| compound | case | functional | remark | result |
|---|---|---|---|---|
| an O vacancy near the interface of amorphous SiO2 on amorphous InGaZnO4 | 1.5 Å into the amorphous SiO2 from interface 2 | HSE06 hybrid DFT | one site in one model; one charge is only metastable; includes a wider rearrangement of the stack; the carrier is trapped on other atoms nearby; an unsure charge correction; this method missed its lab check | E(+2/0) − E_V, with E_V of amorphous InGaZnO₄ 4.08 eV |
| oxygen-vacancy–nitrogen complex near the interface of an amorphous Al₂O₃ film on amorphous InGaZnO₄ | d_int = 6.6 Å (in a-InGaZnO₄, from interface #2) | TASK | one site in one model; a metastable level in HSE06; the defect moves or rebonds away from this site; includes a wider rearrangement of the stack; an unsure charge correction; the same calculation in HSE06 missed its lab check | E(+5/+4) − E_V, with E_V of amorphous InGaZnO₄ 1.26 eV; E(+4/+3) − E_V, with E_V of amorphous InGaZnO₄ 1.43 eV |